Calculated properties

Crystal  System  Method  Remark  Result
Si(001)-2×1 with all other surface sites capped by H  band of the antisymmetric deformation of SiH3 bonded to Ge (2 modes per cell) at the reacting site after the step SiH3CH3(g) → SiH3* + CH3* (at neighbouring atoms of two dimers in one row (bare Ge and bare Ge)), lateral cell size 2.4 nm²  r2SCAN+rVV10  not checked against measurements; this method's intensities are noisy on Si and Ge, and weak ones by twofold or more; the product may have lower forms  infrared intensity (per cell, field normal to the surface) 5.0 km/mol
α-cristobalite SiO2(101) with a single-silanol density of 4.9 nm⁻²  band of the antisymmetric Si-H stretch of SiH2 bonded to I and O (one mode per cell) at the reacting site after the step O-H* + SiH2I2 → O-SiH2I* + HI, lateral cell size 1.6 nm²  GGA-PBEsol  not checked against measurements; the product may have lower forms; rough, from few k-points  infrared intensity (per cell, summed over both in-plane directions) 66 km/mol
bare monoclinic HfO2(-111)  band of the skeletal bend at Hf bonded to three Cl and two O (mixed with the antisymmetric Hf-O stretch of O bonded to three Hf; skeletal bend at Hf bonded to Cl and six O; the higher in wavenumber of 2 such; one mode per cell) at the reacting site after the step HfCl4 → HfCl3* + Cl*, 1.3 nm² cell  GGA-PBEsol  not checked against measurements; the product may have lower forms; less sure, as it couples to atoms that were held  infrared intensity (per cell, field normal to the surface) 32 km/mol
otherwise H-covered Ge(110)  band of the bend of GeH bonded to three Ge (mixed with the wag of AsH2 bonded to Ge; 5 modes per cell) at the reacting site after the step AsH3(g) → AsH2* + H* (at two bonded surface atoms (bare Ge and bare Ge)), 1.4 nm² cell  r2SCAN+rVV10  not checked against measurements; this method's intensities are noisy on Si and Ge, and weak ones by twofold or more; the product may have lower forms  infrared intensity (per cell, field normal to the surface) 7.5 km/mol
hydroxylated α-Al2O3(0001) with a bridging OH density of 15.3 nm⁻²  band of the O-H stretch of hydrogen-bonded OH bonded to two Al (one mode per cell) at the reacting site after the step O-MoF5* + H2O → O-MoF4(OH)* + HF (earlier: MoF6 binds at O-H and loses F as HF), lateral cell size 1.4 nm²  rev-vdW-DF2  not checked against measurements; the product may have lower forms  infrared intensity (per cell, field normal to the surface) 94 km/mol
β-Si3N4(0001) covered with NH2 (6.0 nm⁻²) and NH (6.0 nm⁻²)  band of the symmetric N-H stretch of NH2 bonded to Hf and Si (one mode per cell) at the reacting site after the step N-H* + Hf(NEtMe)4 → N-Hf(NEtMe)3* + HNEtMe, lateral cell size 1.5 nm²  GGA-PBEsol  not checked against measurements; the product may have lower forms; rough, from few k-points  infrared intensity (per cell, summed over both in-plane directions) 21 km/mol